Relaxed structures from a DFT study of interstitial Ni at the C core of the Frank partial of vacancy type in SiC (P63mc)

They can include metastable forms and reference structures, such as a clean host or a free molecule. Learned potentials proposed many of the starting structures, and made any amorphous part.

The defect in the dipole's cell (C360NiSi360), relaxed in r2SCAN:
721
Lattice="15.9459 -19.0004 0.0069 16.0182 19.0004 0.1043 0 0 12.3107" pbc="T T T"
C 15.941 -9.073 0.035
C 14.213 -6.502 0.042
Si 21.257 -10.856 0.052
C 21.254 -8.974 0.057
Si 19.475 -8.419 0.053
Si 24.802 -8.032 0.067
C 19.488 -6.535 0.069
Si 15.994 -5.931 0.061
Si 21.243 -5.856 0.074
C 16.048 -4.062 0.089
C 21.261 -3.992 0.091
Si 12.596 -3.363 0.062
Si 17.808 -3.435 0.1
C 17.885 -1.563 0.136
C 12.748 -1.534 0.114
Si 11.036 -0.911 0.144
Si 16.144 -0.939 0.137
Si 21.363 -0.911 0.144
C 8.959 2.883 0.1
C 14.283 3.403 0.137
C 19.485 3.421 0.146
Si 10.711 3.746 0.128
Si 21.24 3.987 0.143
Si 16.023 4.053 0.135
C 10.678 5.607 0.105
Si 7.101 5.787 0.069
C 21.268 5.847 0.107
C 16.003 5.927 0.114
Si 12.449 6.373 0.108
Si 17.764 6.57 0.111
C 7.121 7.684 0.066
C 12.466 8.253 0.093
C 17.766 8.464 0.092
Si 10.659 8.687 0.084
Si 15.99 9.079 0.091
C 10.666 10.568 0.067
C 10.989 0.887 0.22
C 16.119 0.927 0.165
Si 14.379 1.541 0.168
Si 19.535 1.551 0.207
C 21.272 0.917 0.294
Si 9.15 1.021 0.281
Si 5.895 0.647 1.245
C 8.089 -3.392 1.418
C 25.254 0.461 1.353
C 16.749 -16.742 1.509
C 13.225 -14.043 1.517
Si 15.022 -13.487 1.534
C 9.728 -11.116 1.525
Si 13.286 -10.835 1.545
C 7.95 -8.414 1.51
Si 11.528 -8.18 1.541
C 6.19 -5.681 1.494
Si 8.013 -5.282 1.475
C 2.632 -2.891 1.474
Si 4.461 -2.263 1.46
Si 24.231 -1.103 1.541
C 4.271 -0.313 1.472
Si 0.731 0.333 1.48
Si 27.177 0.528 1.494
C 6.2 2.555 1.542
Si 2.622 2.912 1.523
C 18.596 -14.167 1.552
Si 20.374 -13.447 1.581
C 15.041 -11.571 1.555
C 20.389 -11.537 1.592
Si 18.597 -10.97 1.576
C 18.598 -9.077 1.587
C 13.277 -8.948 1.557
C 23.927 -8.732 1.606
Si 16.832 -8.45 1.58
Si 22.121 -8.29 1.601
C 16.854 -6.564 1.598
C 22.124 -6.425 1.611
C 11.545 -6.307 1.553
Si 13.358 -5.851 1.582
Si 18.618 -5.929 1.61
Si 23.872 -5.704 1.603
C 18.659 -4.059 1.633
C 13.422 -4.001 1.616
C 23.85 -3.884 1.6
Si 15.2 -3.424 1.632
Si 20.406 -3.399 1.637
Si 9.992 -3.198 1.562
Si 25.503 -2.974 1.597
C 29.107 -2.935 1.579
C 10.209 -1.439 1.649
C 30.858 -0.305 1.571
C 27.355 2.516 1.578
Si 29.175 3.024 1.597
Si 8.001 3.346 1.635
Si 23.869 3.794 1.581
C 8.011 5.252 1.62
C 23.925 5.638 1.595
Si 25.747 5.991 1.611
Si 9.766 6.11 1.638
Si 15.118 6.534 1.649
Si 20.409 6.505 1.644
C 9.794 7.992 1.625
Si 7.98 8.393 1.609
C 15.122 8.422 1.633
C 20.415 8.387 1.626
Si 23.991 8.702 1.616
Si 13.329 8.942 1.628
Si 18.654 9.076 1.627
C 13.322 10.842 1.611
C 18.645 10.976 1.612
Si 11.514 11.301 1.605
Si 22.211 11.401 1.611
Si 16.862 11.635 1.61
C 11.5 13.216 1.594
C 16.847 13.558 1.595
Si 13.221 14.088 1.589
Si 18.645 14.182 1.593
Si 14.964 16.755 1.576
C 15.289 -1.559 1.672
C 20.498 -1.54 1.676
Si 13.554 -0.935 1.679
Si 18.74 -0.935 1.679
C 13.545 0.914 1.705
C 18.693 0.929 1.733
Si 11.795 1.49 1.733
Si 16.955 1.56 1.704
C 11.659 3.312 1.675
C 16.888 3.437 1.676
C 22.084 3.358 1.686
Si 13.395 3.982 1.67
Si 18.634 4.054 1.679
C 13.363 5.837 1.65
C 18.634 5.93 1.654
Ni 8.264 -1.4 1.802
Si 22.162 1.514 1.872
C 8.377 0.44 1.974
C 7.042 -0.006 2.469
Si 24.471 1.272 2.837
C 14.022 -16.692 3.032
Si 8.857 -7.891 3.049
C 8.857 -6.001 3.036
Si 5.306 -4.991 3.029
C 5.33 -3.032 3.007
Si 7.174 -2.813 2.995
C 1.645 -0.313 3.024
Si 3.455 0.332 3.022
Si 15.85 -16.09 3.051
C 15.9 -14.166 3.073
Si 17.696 -13.535 3.093
Si 12.375 -13.307 3.059
C 17.713 -11.619 3.111
C 12.383 -11.397 3.079
Si 15.939 -10.966 3.1
Si 21.257 -10.855 3.138
Si 10.637 -10.591 3.068
C 15.941 -9.073 3.113
C 21.255 -8.973 3.138
C 10.61 -8.706 3.076
Si 14.186 -8.377 3.102
Si 19.475 -8.419 3.132
Si 24.802 -8.031 3.146
C 14.214 -6.502 3.12
C 19.489 -6.535 3.147
C 24.806 -6.162 3.142
Si 15.995 -5.932 3.138
Si 10.694 -5.645 3.108
Si 26.527 -5.265 3.14
Si 22.998 -3.311 3.137
C 26.496 -3.337 3.134
Si 28.157 -2.334 3.114
C 23.16 -1.416 3.111
C 28.046 -0.273 3.06
Si 29.937 0.355 3.105
C 3.534 2.277 3.063
Si 5.331 3.039 3.098
C 24.688 3.089 3.1
Si 26.534 3.318 3.125
C 5.339 4.965 3.126
C 26.594 5.237 3.147
Si 23.067 6.319 3.145
C 7.121 7.682 3.149
C 10.666 10.568 3.146
Si 14.178 11.553 3.147
C 14.152 13.494 3.132
C 19.524 13.495 3.136
Si 15.932 14.189 3.132
C 15.899 16.117 3.118
Si 17.718 16.759 3.119
Si 21.243 -5.856 3.152
C 16.049 -4.063 3.165
C 21.262 -3.992 3.169
C 10.762 -3.805 3.162
Si 12.581 -3.361 3.166
Si 17.808 -3.435 3.176
C 17.885 -1.563 3.211
C 12.702 -1.53 3.228
Si 10.967 -0.91 3.217
Si 16.144 -0.939 3.21
Si 21.364 -0.911 3.221
C 16.121 0.927 3.238
Si 14.381 1.542 3.234
C 8.985 2.938 3.212
C 14.285 3.403 3.21
C 19.485 3.421 3.223
Si 10.725 3.767 3.208
Si 21.24 3.987 3.22
Si 16.023 4.053 3.211
C 10.685 5.62 3.183
Si 7.099 5.782 3.156
C 21.268 5.847 3.185
C 16.003 5.928 3.192
Si 12.453 6.379 3.186
Si 17.764 6.57 3.189
C 23.072 8.19 3.153
C 12.468 8.257 3.171
C 17.767 8.463 3.171
Si 10.659 8.687 3.162
Si 21.32 8.947 3.161
Si 15.991 9.078 3.169
C 21.306 10.838 3.151
C 15.978 10.982 3.153
Si 19.537 11.577 3.151
C 11.016 0.886 3.287
Si 19.536 1.552 3.283
C 21.272 0.917 3.371
Si 9.22 1.102 3.422
Si 6.283 0.319 4.276
C 25.253 0.462 4.431
C 8.025 -3.427 4.546
Si 4.46 -2.293 4.545
C 4.456 -0.333 4.49
C 16.755 -16.742 4.591
C 18.597 -14.174 4.634
C 13.224 -14.042 4.596
Si 15.021 -13.487 4.613
C 15.04 -11.571 4.633
C 9.727 -11.117 4.603
Si 13.286 -10.835 4.623
C 13.278 -8.949 4.635
C 7.948 -8.413 4.589
Si 11.529 -8.184 4.624
C 11.552 -6.315 4.64
C 6.173 -5.7 4.574
Si 7.996 -5.31 4.575
C 2.632 -2.895 4.552
Si 24.231 -1.103 4.619
Si 0.749 0.332 4.562
Si 27.176 0.529 4.573
C 6.308 2.356 4.59
Si 2.63 2.904 4.601
Si 20.379 -13.463 4.666
C 20.39 -11.547 4.676
Si 18.599 -10.974 4.657
C 18.6 -9.08 4.665
C 23.928 -8.734 4.685
Si 16.834 -8.451 4.657
Si 22.123 -8.289 4.68
C 16.856 -6.565 4.675
C 22.125 -6.424 4.689
Si 13.363 -5.854 4.661
Si 18.619 -5.93 4.687
Si 23.873 -5.703 4.681
C 18.66 -4.059 4.709
C 13.432 -4.005 4.695
C 23.85 -3.884 4.678
Si 15.207 -3.426 4.709
Si 20.406 -3.399 4.714
Si 9.846 -3.067 4.665
Si 25.503 -2.973 4.675
C 29.11 -2.934 4.658
C 15.298 -1.561 4.745
C 30.867 -0.305 4.653
C 27.354 2.516 4.656
Si 29.174 3.024 4.676
Si 8.016 3.345 4.714
C 11.672 3.309 4.747
Si 23.868 3.794 4.659
Si 13.404 3.983 4.747
C 8.011 5.249 4.707
C 23.925 5.638 4.673
C 13.365 5.837 4.727
C 18.634 5.931 4.732
Si 25.746 5.99 4.689
Si 9.768 6.108 4.717
Si 15.12 6.534 4.728
Si 20.409 6.505 4.722
C 9.794 7.99 4.704
Si 7.98 8.39 4.689
C 15.123 8.422 4.712
C 20.415 8.387 4.705
Si 23.991 8.702 4.694
Si 13.329 8.943 4.707
Si 18.654 9.075 4.708
C 13.323 10.843 4.69
C 18.645 10.974 4.695
Si 11.515 11.301 4.684
Si 22.203 11.392 4.693
Si 16.862 11.634 4.69
C 11.501 13.216 4.673
C 16.847 13.558 4.675
Si 13.222 14.089 4.668
Si 18.645 14.177 4.675
Si 14.969 16.756 4.656
C 20.499 -1.54 4.753
C 9.961 -1.221 4.811
Si 13.57 -0.931 4.751
Si 18.741 -0.935 4.754
C 13.569 0.915 4.779
C 18.694 0.928 4.809
Si 11.828 1.489 4.802
Si 16.956 1.561 4.779
C 16.888 3.437 4.753
C 22.083 3.358 4.764
Si 18.634 4.055 4.757
Si 22.161 1.514 4.95
C 8.768 -0.128 5.036
C 7.327 -0.603 5.503
Si 24.47 1.273 5.915
Si 7.208 -2.526 6.003
C 14.025 -16.691 6.11
Si 15.854 -16.09 6.128
Si 12.373 -13.306 6.137
Si 10.636 -10.593 6.146
Si 8.86 -7.892 6.13
C 8.864 -6.007 6.113
Si 5.33 -4.95 6.11
C 5.365 -2.994 6.081
C 1.71 -0.314 6.085
C 28.049 -0.272 6.137
Si 3.556 0.325 6.067
C 3.568 2.258 6.127
Si 5.379 2.949 6.141
C 15.9 -14.166 6.151
Si 17.696 -13.54 6.17
C 17.711 -11.623 6.188
C 12.382 -11.397 6.157
Si 15.939 -10.967 6.177
Si 21.259 -10.858 6.215
C 15.943 -9.074 6.19
C 21.257 -8.975 6.215
C 10.609 -8.711 6.154
Si 14.188 -8.378 6.18
Si 19.477 -8.42 6.209
Si 24.804 -8.032 6.223
C 14.218 -6.503 6.197
C 19.49 -6.536 6.224
C 24.807 -6.162 6.22
Si 15.998 -5.933 6.216
Si 21.244 -5.856 6.23
Si 10.69 -5.613 6.166
Si 26.528 -5.265 6.218
C 16.054 -4.064 6.242
C 21.262 -3.992 6.246
C 10.748 -3.751 6.193
Si 12.582 -3.361 6.229
Si 22.998 -3.311 6.215
C 26.497 -3.336 6.212
Si 28.159 -2.333 6.192
C 23.16 -1.416 6.188
Si 29.944 0.356 6.182
C 24.687 3.089 6.178
Si 26.533 3.318 6.203
C 5.363 4.906 6.187
C 26.593 5.237 6.225
Si 7.103 5.771 6.234
Si 23.067 6.319 6.223
C 7.121 7.675 6.229
C 23.072 8.19 6.231
C 12.467 8.252 6.248
Si 10.66 8.685 6.241
Si 21.32 8.948 6.242
Si 15.991 9.079 6.248
C 10.667 10.567 6.224
C 21.307 10.837 6.235
C 15.979 10.983 6.232
Si 14.179 11.554 6.226
Si 19.544 11.587 6.231
C 14.154 13.496 6.21
C 19.541 13.511 6.215
Si 15.936 14.192 6.212
C 15.908 16.122 6.197
Si 17.734 16.759 6.198
Si 17.812 -3.436 6.253
C 17.889 -1.564 6.287
C 12.73 -1.533 6.29
Si 11.027 -0.898 6.309
Si 16.15 -0.939 6.285
Si 21.363 -0.911 6.299
C 16.129 0.927 6.315
Si 14.393 1.544 6.313
C 8.977 2.856 6.266
C 14.288 3.405 6.29
C 19.484 3.421 6.301
Si 10.73 3.741 6.28
Si 21.239 3.987 6.298
Si 16.026 4.054 6.289
C 10.681 5.601 6.258
C 21.267 5.847 6.263
C 16.005 5.929 6.27
Si 12.453 6.373 6.263
Si 17.765 6.571 6.268
C 17.767 8.464 6.251
C 11.064 0.898 6.364
C 21.271 0.917 6.448
Si 19.534 1.551 6.361
Si 9.259 1.012 6.456
Si 6.309 0.304 7.47
C 25.253 0.462 7.508
Si 8.005 -5.26 7.627
C 8.049 -3.375 7.568
C 2.646 -2.888 7.633
Si 4.487 -2.292 7.624
C 4.494 -0.335 7.597
Si 0.783 0.333 7.627
Si 27.175 0.529 7.649
C 16.769 -16.743 7.661
C 18.604 -14.182 7.704
C 13.223 -14.042 7.673
Si 15.019 -13.486 7.689
Si 20.39 -13.488 7.727
C 15.038 -11.57 7.71
C 20.394 -11.563 7.742
C 9.726 -11.118 7.681
Si 18.602 -10.98 7.73
Si 13.284 -10.834 7.7
C 18.603 -9.084 7.742
C 13.276 -8.946 7.712
Si 16.836 -8.454 7.735
C 7.948 -8.413 7.665
Si 11.527 -8.175 7.695
C 11.548 -6.298 7.703
Si 13.363 -5.851 7.734
C 6.186 -5.68 7.651
Si 9.868 -3.066 7.732
C 29.113 -2.932 7.735
Si 24.23 -1.102 7.697
C 30.886 -0.302 7.723
C 6.331 2.323 7.686
C 27.354 2.516 7.733
Si 2.648 2.895 7.67
Si 23.867 3.794 7.737
Si 13.224 14.09 7.746
Si 14.975 16.759 7.732
C 23.93 -8.736 7.761
Si 22.124 -8.289 7.756
C 16.859 -6.567 7.752
C 22.126 -6.424 7.766
Si 18.621 -5.93 7.765
Si 23.873 -5.703 7.759
C 18.661 -4.059 7.787
C 13.431 -4.004 7.764
C 23.85 -3.884 7.755
Si 15.209 -3.426 7.782
Si 20.407 -3.399 7.792
Si 25.503 -2.973 7.752
C 15.308 -1.561 7.82
C 20.5 -1.54 7.83
Si 13.584 -0.929 7.827
Si 18.742 -0.935 7.832
Si 29.173 3.025 7.752
Si 8.029 3.313 7.787
C 11.673 3.313 7.828
C 16.888 3.437 7.833
C 22.082 3.357 7.842
Si 13.405 3.986 7.826
Si 18.634 4.054 7.836
C 8.019 5.223 7.776
C 23.924 5.638 7.751
C 13.366 5.838 7.806
C 18.634 5.93 7.81
Si 25.745 5.989 7.767
Si 9.77 6.098 7.793
Si 15.121 6.535 7.806
Si 20.409 6.505 7.801
C 9.795 7.983 7.78
Si 7.981 8.388 7.765
C 15.122 8.422 7.789
C 20.415 8.387 7.784
Si 23.99 8.704 7.772
Si 13.329 8.941 7.784
Si 18.656 9.079 7.786
C 13.323 10.842 7.767
C 18.648 10.981 7.774
Si 11.515 11.302 7.761
Si 22.211 11.407 7.77
Si 16.865 11.638 7.768
C 11.503 13.217 7.75
C 16.854 13.562 7.753
Si 18.655 14.185 7.753
C 10.054 -1.234 7.872
C 13.584 0.916 7.858
C 18.693 0.928 7.889
Si 11.85 1.498 7.883
Si 16.955 1.561 7.86
C 8.847 -0.211 8.043
Si 22.16 1.514 8.028
C 7.519 -0.732 8.388
Si 24.47 1.273 8.993
Si 7.263 -2.505 9.071
C 14.026 -16.691 9.182
Si 15.855 -16.09 9.198
C 15.901 -14.166 9.224
Si 17.697 -13.539 9.24
Si 12.374 -13.306 9.214
C 12.382 -11.396 9.234
Si 10.636 -10.592 9.221
C 10.609 -8.709 9.226
Si 8.861 -7.883 9.2
C 8.865 -5.997 9.177
Si 10.693 -5.613 9.238
Si 5.345 -4.929 9.188
C 5.392 -2.965 9.164
C 1.714 -0.31 9.162
C 28.049 -0.271 9.21
Si 3.566 0.335 9.17
C 3.571 2.264 9.208
Si 5.38 2.949 9.237
C 17.712 -11.623 9.261
Si 15.939 -10.967 9.253
Si 21.26 -10.858 9.282
C 15.943 -9.074 9.267
C 21.257 -8.975 9.289
Si 14.188 -8.378 9.255
Si 19.477 -8.42 9.286
Si 24.803 -8.032 9.3
C 14.218 -6.503 9.271
C 19.49 -6.536 9.302
C 24.807 -6.162 9.297
Si 15.998 -5.933 9.291
Si 21.244 -5.856 9.307
Si 26.527 -5.264 9.295
C 16.054 -4.064 9.317
C 21.261 -3.992 9.324
C 10.762 -3.755 9.265
Si 12.591 -3.362 9.303
Si 17.812 -3.435 9.33
Si 22.997 -3.311 9.293
C 26.497 -3.336 9.289
Si 28.159 -2.332 9.267
C 23.159 -1.416 9.267
Si 29.944 0.357 9.25
C 8.97 2.849 9.346
C 24.687 3.089 9.256
Si 26.533 3.318 9.28
C 5.362 4.909 9.257
C 26.593 5.237 9.303
C 10.68 5.599 9.338
Si 7.104 5.767 9.302
C 21.268 5.847 9.341
C 16.004 5.928 9.348
Si 23.067 6.32 9.301
Si 12.452 6.371 9.341
Si 17.765 6.571 9.346
C 7.122 7.672 9.299
C 23.072 8.191 9.309
C 12.466 8.251 9.326
C 17.767 8.465 9.328
Si 10.659 8.684 9.317
Si 21.321 8.952 9.319
Si 15.991 9.08 9.325
C 10.667 10.566 9.301
C 21.311 10.843 9.31
C 15.979 10.985 9.309
Si 14.18 11.554 9.303
Si 19.55 11.596 9.308
C 14.156 13.497 9.288
C 19.552 13.523 9.294
Si 15.939 14.194 9.289
C 15.91 16.124 9.274
Si 17.738 16.763 9.274
C 17.892 -1.564 9.365
C 12.753 -1.536 9.365
Si 11.058 -0.898 9.389
Si 16.154 -0.938 9.363
Si 21.362 -0.911 9.377
C 11.071 0.9 9.426
C 16.125 0.927 9.398
Si 14.386 1.544 9.4
Si 19.534 1.551 9.44
C 14.285 3.405 9.37
C 19.484 3.421 9.379
Si 10.727 3.738 9.362
Si 21.24 3.987 9.376
Si 16.024 4.054 9.369
C 21.271 0.917 9.527
Si 9.266 1.008 9.509
C 8.074 -3.419 10.626
C 25.254 0.462 10.585
C 16.758 -16.741 10.733
C 13.225 -14.042 10.75
C 7.951 -8.408 10.741
C 6.189 -5.678 10.73
Si 8.014 -5.28 10.703
C 2.642 -2.882 10.711
Si 4.479 -2.265 10.7
C 4.414 -0.312 10.737
Si 0.749 0.334 10.692
Si 27.177 0.529 10.725
Si 2.632 2.907 10.742
C 18.599 -14.172 10.776
Si 15.022 -13.487 10.765
Si 20.377 -13.455 10.788
C 15.041 -11.572 10.787
C 20.389 -11.542 10.809
C 9.728 -11.115 10.758
Si 18.598 -10.972 10.804
Si 13.287 -10.835 10.777
C 18.599 -9.078 10.819
C 13.279 -8.949 10.788
C 23.928 -8.734 10.837
Si 16.833 -8.45 10.812
Si 22.122 -8.29 10.833
Si 11.53 -8.185 10.767
C 16.855 -6.564 10.831
C 22.125 -6.425 10.844
C 11.554 -6.317 10.769
Si 13.364 -5.855 10.809
Si 18.619 -5.93 10.843
Si 23.872 -5.703 10.836
C 13.438 -4.007 10.837
C 23.85 -3.884 10.832
Si 9.879 -3.071 10.799
Si 25.503 -2.973 10.83
C 29.11 -2.933 10.812
Si 24.231 -1.102 10.774
C 30.868 -0.303 10.792
C 6.291 2.424 10.807
C 27.355 2.516 10.81
Si 29.175 3.024 10.828
Si 23.868 3.794 10.814
C 8.014 5.242 10.849
C 23.925 5.638 10.828
Si 25.747 5.991 10.844
Si 7.981 8.39 10.839
Si 23.992 8.706 10.848
C 13.322 10.842 10.844
C 18.649 10.983 10.849
Si 11.515 11.301 10.838
Si 22.211 11.41 10.847
Si 16.865 11.639 10.845
C 11.501 13.216 10.827
C 16.855 13.563 10.831
Si 13.222 14.089 10.822
Si 18.656 14.19 10.829
Si 14.969 16.757 10.806
C 18.658 -4.059 10.866
Si 15.211 -3.426 10.858
Si 20.406 -3.399 10.871
C 15.314 -1.561 10.897
C 20.498 -1.54 10.91
C 10.046 -1.228 10.922
Si 13.592 -0.93 10.905
Si 18.739 -0.936 10.913
C 13.559 0.916 10.944
Si 16.954 1.56 10.94
Si 8.017 3.339 10.87
C 11.664 3.308 10.912
C 16.888 3.437 10.911
C 22.083 3.358 10.92
Si 13.399 3.981 10.906
Si 18.633 4.054 10.913
C 13.363 5.835 10.884
C 18.634 5.93 10.887
Si 9.768 6.104 10.87
Si 15.118 6.534 10.883
Si 20.409 6.506 10.877
C 9.795 7.987 10.857
C 15.121 8.421 10.866
C 20.415 8.389 10.86
Si 13.328 8.941 10.862
Si 18.656 9.081 10.862
C 8.838 -0.159 11.027
C 18.693 0.928 10.968
Si 11.81 1.49 10.98
C 7.473 -0.732 11.071
Si 22.162 1.514 11.105
Si 6.097 0.503 11.22
Si 7.244 -2.498 12.029
Si 24.472 1.272 12.07
C 5.39 -2.956 12.232
C 1.625 -0.313 12.237
Si 3.416 0.329 12.245
C 14.024 -16.692 12.26
Si 15.853 -16.09 12.277
C 15.902 -14.166 12.303
Si 17.698 -13.535 12.32
Si 12.375 -13.306 12.291
C 17.714 -11.619 12.34
C 12.383 -11.397 12.312
Si 15.94 -10.966 12.331
Si 10.637 -10.591 12.3
C 10.612 -8.706 12.306
Si 14.186 -8.377 12.335
Si 8.859 -7.889 12.282
C 8.865 -6.003 12.263
Si 10.702 -5.648 12.3
Si 5.345 -4.93 12.261
C 10.782 -3.814 12.304
Si 28.157 -2.334 12.345
C 23.16 -1.416 12.344
C 28.048 -0.272 12.289
Si 29.94 0.356 12.33
C 3.532 2.285 12.287
Si 5.32 3.094 12.31
C 24.688 3.089 12.333
C 5.332 4.995 12.328
Si 17.717 16.759 12.35
C 24.806 -6.162 12.374
Si 26.527 -5.265 12.372
Si 22.998 -3.311 12.37
C 26.496 -3.337 12.367
Si 26.534 3.318 12.357
C 26.594 5.237 12.38
Si 23.067 6.32 12.377
C 23.073 8.192 12.385
Si 21.321 8.95 12.395
C 21.31 10.842 12.386
C 15.978 10.983 12.385
Si 14.178 11.553 12.38
Si 19.549 11.594 12.385
C 14.152 13.494 12.364
C 19.552 13.522 12.372
Si 15.933 14.19 12.364
C 15.898 16.118 12.351
